First-principles data

We ran rev-vdW-DF2 on the band of the Si-O stretch of OH bonded to Si (mixed with the motion of the slab's own bonds; 4 modes per cell) at the reacting site before the step O-H* + SiMe3(OMe) → O-SiMe2(OMe)* + CH4 on amorphous SiO2 with 4.1 OH per nm² (1.5 nm² cell) (remark: one small patch, and a learned potential made the glass) and found that its mean bond distance of the stretching bonds is 1.631 Å.